DFT results

compound  space group  system  theory  remark  ⁷³Ge isotropic HF parameter a [MHz]  b(⁷³Ge) (hyperfine tensor with A∥ = a + 2b) [MHz]
Ge  -  substitutional mercury dopant, at the measured lattice, charge -1, spin 1/2, about Cs symmetry, nucleus: Ge with 4 Ge at 2.44 to 2.46 Å, 6.23 Å from the atom with the most spin, mean of 2 alike  DFT-HSE06  probably depends on the cell's size; sensitive to the k-mesh; the isotropic part lacks core polarization  -4.93  -1.96
rutile GeO2  P42/mnm  Al on Ge's site next to Al on Ge's site, charge 0, spin 1, about Cs symmetry, nucleus: Ge with 6 O at 1.83 to 1.97 Å, 1.97 Å from the atom with the most spin  r²SCAN on HSE06 geometries  the isotropic part lacks core polarization  4.59  0.16
zinc-blende Si0.5Ge0.5  -  iron substitutional on silicon, an ordered alloy, charge -2, spin 2, about Td symmetry, nucleus: Ge with 4 Si at 2.40 Å, 8.21 Å from the atom with the most spin, mean of 24 alike  DD-PBE0 on HSE06 geometries  the isotropic part lacks core polarization  0.95  -0.01